Within rev-vdW-DF2, a free-standing 2D crystal of alpha-mercurous molybdate (layer number N = 1) is found to have a mean distance to the nearest neighbour of 1.917 Å, a height between the outermost atoms of 4.544 Å, a lattice constant a of 4.925 Å and a lattice constant b of 8.055 Å.

Within rev-vdW-DF2, a free-standing 2D crystal of TiAsCl in P3m1, no. 156 (number of layers: 2) (remark: doubtful) is found to have an ionization potential of 5.18 eV.

Within optB88-vdW, YTh in P4/mmm, no. 123 (remark: doubtful) is found to have an energy of mixing from Th and Y in the Fm-3m structure of 14.99 meV/atom.

Within DFT (PBE), the (11-20) surface of LiGaS2 (lithium gallium sulfide) in R3m, no. 160 (slab thickness = 5.4 Å) is found to have a surface energy of 0.26 J/m².